* MoPd5 [P-62m]: PBEsol+SOC average DOS within approximately ±0.2 eV of the Fermi level 0.998 states/eV per atom
* PoCl2 [P4/mmm], optimization started from an orthorhombic Pmmm cell: LDA average DOS within approximately ±0.2 eV of the Fermi level 0.529 states/eV per atom, Fermi velocity averaged over the Fermi surface 7.773 10⁵ m/s, Voigt–Reuss–Hill shear modulus 9.45 GPa, Young's modulus (Voigt–Reuss–Hill average) 26.74 GPa, elastic tensor component C11 99.51 GPa, elastic tensor component C12 15.75 GPa
* NbMo5 [Cmmm]: vdW-DF3-opt1 average DOS within approximately ±0.2 eV of the Fermi level 0.553 states/eV per atom
* BiSbSTe2 [Imm2]: PBEsol average DOS within approximately ±0.2 eV of the Fermi level 0.651 states/eV per atom